Calculated properties

formula, space group, theory, remark, result
Nb2PdAu, #65, DFT-r2SCAN, "metallic, and in good metals electrons carry most of the heat", Pugh ratio (K/G) 2.40; longitudinal acoustic velocity 5.06 km s⁻¹; transverse sound velocity 2.62 km s⁻¹; Debye-averaged speed of sound 2.93 km s⁻¹; Debye temp. 342 K; minimum lattice contribution to the thermal conductivity 0.88 W/m-K
Bi25FeO40, #195, r²SCAN+U, -, E_form -1.36 eV per atom
Y3MnO6, Cmc21, r²SCAN+U shifted to the HSE06 gap, -, na(589 nm) 2.00; refractive index nb at 589 nm 2.08; refractive index along the c axis at 589 nm 2.14
SrIr3Ge2, #191, DFT-r2SCAN, -, Ir 5d electron count per atom (filled states) 8.2; mean energy of the filled iridium 5d states measured from the Fermi level -2.76 eV; Ge 4s electron count per atom (filled states) 1.4; mean energy of the filled germanium 4s states measured from the Fermi level -9.87 eV; Ge 4p electron count per atom (filled states) 2.9; mean energy of the filled germanium 4p states measured from the Fermi level -4.43 eV
SrCa3Rh8, #160, DFT-r2SCAN, -, single-crystal elastic constant C11 196 GPa; single-crystal elastic constant C12 103 GPa; single-crystal elastic constant C13 95.1 GPa; single-crystal elastic constant C33 199 GPa; single-crystal elastic constant C44 43.6 GPa; single-crystal elastic constant C14 -6.7 GPa
HgGeF6, #148, r²SCAN + SOC, -, spin-splitting energy ΔE (VB) 0.00 meV; spin-splitting coefficient αVB 0.00 eV Å; spin-splitting energy ΔE (CB) 0.00 meV; conduction-band spin-splitting constant α 0.00 eV Å
D03 TbMg3, -, DFT-r2SCAN, -, partial DOS of Tb 5d states at EF per eV and Tb atom 1.07
Tl2U3HfO12, #166, DFT-r2SCAN, -, U 5f electron count per atom (filled states) 2.4; occupied U 5f band center relative to the valence band maximum -1.88 eV; Hf 5d electron count per atom (filled states) 1.6; occupied Hf 5d band center relative to the valence band maximum -3.13 eV; O 2p electron count per atom (filled states) 4.6; occupied O 2p band center relative to the valence band maximum -2.03 eV
Fe2SbBr8, C2/m, r²SCAN+U+rVV10, -, E_form -0.61 eV per atom
Ni2PdAl3, #123, DFT-r2SCAN, -, V/N 12.6 Å³/atom
Cs2CoFeS4, Fddd, r²SCAN+rVV10, -, E_form -0.97 eV per atom
Co2VIn, #123, DFT-r2SCAN, -, "resistivity × MFP, worst axis 117 ×10⁻¹⁶ Ω m²; current spin polarization 6 %"